- tungsten interstitial in amorphous HfO₂, charge +5, Fermi level at mid-gap, mean over cells' lowest sites: r²SCAN+rVV10 on r²SCAN geometries (remark: not checked against measurements; a learned potential made the glass) solution energy (against bulk W) 1.11 eV, solution energy (against a free W atom) -7.24 eV
- BiSbTe₃ [P2/m, no. 10], Nb atom occupying a Sb lattice site, an ordered alloy: r²SCAN+rVV10 (remark: the spin is unsure) unpaired electrons (charge +2) 0.0, unpaired electrons (charge +1) 1, unpaired electrons (charge 0) 2, unpaired electrons (charge -1) 3, local moment on the Nb atom (charge +1, in its PAW sphere) 0.89 μB, local moment on the Nb atom (charge 0, in its PAW sphere) 1.39 μB
- zinc-blende GaAs [F-43m], vacancy of Ga next to interstitial H, net spin 1 μB at charge -1 and 0 μB at charge -2: r2SCAN (remark: such values missed their lab check) emission width at 0 K (electron capture at charge -1) 0.10 eV, emission width at 0 K (hole capture at charge -2) 0.08 eV
- Si-Si bond cleavage in SiH₂(SiH₃)-SiH₃ (a cluster model of silicon) by HF₂⁻ in aqueous solution, 4 further explicit waters, etchant at 1 mol/L, associative path: r²SCAN-D4/SMD//B3LYP-D4 (remark: this method missed its lab check) Gibbs energy of the reactant complex relative to the separated reactants (25 °C) 29.8 kJ/mol, Gibbs energy of the first transition state relative to the separated reactants (Si-F forms and 2 H transfers, 25 °C) 60.3 kJ/mol, Gibbs energy of the intermediate relative to the separated reactants (adduct, 25 °C) 57.7 kJ/mol, Gibbs energy of the second transition state relative to the separated reactants (Si-Si breaks and 2 H transfers, 25 °C) 101.1 kJ/mol, Gibbs energy of the product complex relative to the separated reactants (25 °C) -44.8 kJ/mol
- hydrogen–oxygen-vacancy complex in the vicinity of the Ge(001)–Al₂O₃ interface, 0.4 Å into the amorphous Al2O3 from interface 1, the upper (001) face of Ge against Al2O3: HISS (remark: one site in one model; one charge is only metastable; includes a wider rearrangement of the stack; its rebonding leaves an atom further out short of a bond; the same calculation in HSE06 missed its lab check) transition level above valence band of Ge (+1/0) 1.51 eV
- reaction Al(C2H5)2(Cp)* → Al(C₂H₅)₂* + (Cp)* on Al/Ru-terminated RuAl(110): rev-vdW-DF2 (remark: this method missed its lab check; an adsorbate's ring lies on the surface, and has nearly left its metal) activation barrier from the adsorbed reactant 0.22 eV
- clean NiSi(010) surface (indexed in Pnma with b as the shortest axis), C atom (bonded to O and Co, and to Si of the surface) of intact adsorbed dicobalt hexacarbonyl tert-butylacetylene, coverage 0.44 per nm²: r²SCAN ΔSCF on r²SCAN+rVV10 geometries (remark: its lab check passed, but had no case like this; the thin slab distorts; the surface is metastable, as it has a lower form; partly dissociated, with a bond stretched by over 18%; a bond of the surface opens) core-level C 1s binding energy (from the Fermi level, calibrated to one measured line) 285.24 eV
- CSi [P6₃mc, no. 186], Si_C at the Si core of the vacancy-type Frank partial, 4H polytype, Burgers vector 1/4[0001], line along ⟨11-20⟩, fault plane (0001), lowest core structure found, one defect per 12.3 Å of line: r2SCAN (remark: this method missed its lab check in Si; the clean core has a lower form, which was corrected for; the core shifts or is rebuilt, so it depends on the defects' spacing) binding energy to the dislocation (positive if they attract, Fermi level 0.57 eV above the valence band) 4.07 eV, binding energy to the dislocation (positive if they attract, Fermi level 1.74 eV above the valence band) 4.07 eV
- bromine-doped In₂O₃ (Ia-3) containing 4.8×10²⁰ cm⁻³ of substitutional Br_O (1.04% of that sublattice), periodic array of neutral dopants, at the undoped r2SCAN lattice, no spin-orbit coupling: r2SCAN (remark: not checked against measurements) band velocity relative to the undoped band's (corrected for the array's band folding, at the Fermi surface) 1, spectral weight kept by the unfolded band (at the Fermi surface) 99 %, share of the band on Br (at the Fermi surface) 0.5 %, share of the band on the replaced atom before doping (at the Fermi surface) 0.4 %
- non-crystalline Si₃N₄ functionalized with NH₂ at 4.3 groups/nm² and NH at 4.3 groups/nm², C atom (in a molecule with no bond to the surface; bonded to 3 H and N; one of 4 alike) of intact adsorbed SiMe2(NMe2)2, coverage 0.86 per nm²: r²SCAN on r²SCAN+rVV10 geometries (remark: one small patch, and a learned potential made the glass; the surface is metastable, as it has a lower form) Bader charge of C (ground state) 0.32 e, Bader charge of C (with the core hole, counting its charge) -0.78 e, adsorbate's gain of Bader electrons with the core hole (which overstates the charge transfer) 0.08, range of the initial-state C 1s shifts over the like atoms (highest less lowest) 0.31 eV
- reaction RuCp2* → Ru(Cp)* + (Cp)* on Ru(10-15) precovered with 8.9 O per nm², 1.69 nm² cell: rev-vdW-DF2 (remark: this method missed its lab check on clean surfaces' barriers; the layer rearranges into a higher form than its reference, and a lower one may exist; an adsorbate's ring lies on the surface, and has nearly left its metal; the layer has a lower arrangement that the search missed; the search may have missed a lower arrangement of the layer) activation barrier from the adsorbed reactant 0.47 eV
- the reaction RhO(cod)* → Rh(cod)* + O* on Rh(100), cod: 1,5-cyclooctadiene: harmonic transition-state theory on RPBE//rev-vdW-DF2 (remark: the saddle has no imaginary mode on a rigid slab) log10 of the forward rate constant in s⁻¹ (200 °C) 11.7, log10 of the forward rate constant in s⁻¹ (300 °C) 12.0, log10 of the forward rate constant in s⁻¹ (400 °C) 12.1, log10 of the backward rate constant in s⁻¹ (300 °C, per site at unit coverages) 9.6
- Mo(110)/wz-Al₀.₆₇Sc₀.₃₃N(0001)/Mo(110) heterostructure under short-circuit conditions, 8 cation planes thick, ordered alloy with zigzag chains of the rarer cation, bcc Mo strained to fit the film, abrupt single-domain model, with 1/3 N removed and 1/3 O added for each outermost cation at its top interface, polarized away from the top interface: PBEsol on r²SCAN+rVV10 geometries (remark: not checked against measurements) shift of the top interface's electron barrier from the stoichiometric interface's 0.00 eV
- monoclinic O₂Zr, Ga atom occupying a Zr lattice site, charge +1, spin 1, about C1 symmetry, nucleus: Zr with 7 O at 2.06 to 2.27 Å, 3.72 Å from the atom with the most spin: PBEsol on HSE06 geometries (remark: a lower, rearranged state exists; the isotropic part is numerically unsure by about 3 MHz; the isotropic part lacks core polarization) isotropic ⁹¹Zr hyperfine coupling a 5.43 MHz
- Si(111), with one H on each top Si atom, S atom (in ClOS; bonded to O and Cl) of reacted SOCl2 (split into ClOS (on Si) and Cl (on Si)), coverage 0.87 per nm²: r²SCAN+rVV10 (remark: other products may be lower) bond length S-O 1.65 Å, bond length S-Cl 2.02 Å, height above the adsorbate-free surface's top heavy atom 3.2 Å
- In-Ga-Zn oxide (amorphous, 1:1:4 metal atomic ratio), Zn atom (neighbours O at 1.95, 1.96 and 2.00 Å; H at 1.58 Å; nearest metal Zn at 2.81 Å; 1.58 Å from the defect) at an O vacancy with one H 4.2 Å away (charge -1; as H on metal; the missing O was bonded to 4 Zn; the metals nearest to the vacant site are Zn at 1.5 Å, Zn at 1.7 Å, In at 2.1 Å, Zn at 2.7 Å and Zn at 3.3 Å): r²SCAN ΔSCF (remark: not checked against measurements; a learned potential made the glass; it may ionize in a larger cell; metals trap two of the electrons, and in HSE06 such forms are almost never as stable as charge +1; without the cell's charged background, about 0.2 eV higher per unit of positive charge) core-level Zn 2p binding-energy shift (relative to its element's mean in the defect-free film) -0.12 eV
- GaP, Ge atom occupying a P lattice site, net spin 1 μB at charge 0 and 0 μB at charge -1: HISS (remark: from an extrapolated curve; such values missed their lab check) relaxation energy (charge 0, from the geometry of charge -1) 0.21 eV, Huang Rhys factor (charge 0, from the geometry of charge -1) 9.5
- gas-phase dissociative ionization e⁻ + RuH(hfac)(CO)2 → RuH(hfac)(CO)⁺ + CO + 2 e⁻, hfac: hexafluoroacetylacetonato: B2GP-PLYP-D3(BJ)//ωB97X-D3(BJ) (remark: not checked against measurements) thermochemical threshold energy at 0 K 11.26 eV
- second intermediate in the aqueous cleavage of the Si-O bond of SiF3-OHf(OH)3 (a cluster model of a silicate of Hf) by HF with H3O⁺, 3 further explicit waters, etchant at 1 mol/L, its parts already together, associative path; at this point: adduct: ωB97M-V/SMD//B3LYP-D4 Si-O Wiberg bond order (bond to the leaving group) 0.62, intrinsic atomic orbital charge on the central Si 2.07 e, intrinsic atomic orbital charge on the leaving O -0.83 e
- reaction MoO2(acac)2* + H* → MoO2(acac)* + Hacac* on Mo(110) precovered with 4.6 H per nm², 1.75 nm² cell, Hacac: acetylacetone (enol), acac: acetylacetonate: harmonic transition-state theory on r²SCAN+rVV10//rev-vdW-DF2 (remark: the same calculation in rev-vdW-DF2 missed its lab check on clean surfaces' barriers; an adsorbed state may be short-lived; the barrier may be too high, as the path starts above the reactants' lowest state; the barrier may be too low, as DFT didn't follow the whole path; a lower path may have been missed; only an estimate, as no saddle converged; may be too fast, as any rise to the separated fragments isn't counted) log10 of the forward rate constant in s⁻¹ (200 °C, per site at unit coverages) -9.5, log10 of the forward rate constant in s⁻¹ (300 °C, per site at unit coverages) -5.4, log10 of the forward rate constant in s⁻¹ (400 °C, per site at unit coverages) -2.5
- amorphous indium tin zinc oxide (In:Sn:Zn = 4:1:1 in atomic ratio) with interstitial hydrogen, charge -1, as a hydroxyl whose O is bonded to In at 2.24 Å, In at 2.30 Å, In at 2.37 Å, with the next O 1.74 Å from H: r2SCAN (remark: a learned potential made the glass; this method's wavenumbers just missed their lab check) harmonic O-H stretch wavenumber 3380 cm-1, O-H bond length 0.981 Å, Bader charge of H 0.60 e
- the reaction SiH4* → SiH3* + H* on Ir(211) precovered with 1.6 acac per nm², 1.82 nm² cell, acac: acetylacetonate: harmonic transition-state theory on RPBE//rev-vdW-DF2 (remark: the layer has a lower arrangement that the search missed; counts from the reactant's rearranged layer; the search may have missed a lower arrangement of the layer; the saddle is mainly another motion than the bond's breaking; further bonds break past the saddle) log10 of the reaction probability per collision from the gas (300 °C, if the layer doesn't block it) -14.0
- pristine Pt(111) surface, reaction W(CO)5* → W(CO)4* + CO* (further dissociation; following W(CO)6 → W(CO)5* + CO*; the grafted W is bonded to four Pt of the surface), 1.07 nm² cell: r²SCAN+rVV10 (remark: not checked against measurements; its electronic state is in doubt) activation barrier 0.18 eV, reverse barrier 0.13 eV
- surface reaction Co(CH₂CHCH₂)(CO)₃* → Co(CH₂CHCH)(CO)₃* + H* on silicon-terminated CoSi₂(111) precovered with 6.1 CH₂CHCH₂/nm², 1.49 nm² cell: r²SCAN+rVV10//rev-vdW-DF2 (remark: the same calculation in rev-vdW-DF2 missed its lab check on clean surfaces' barriers; the surface itself rearranges) activation barrier from the adsorbed reactant 2.31 eV, energy of the transition state relative to the gas-phase reactant 1.60 eV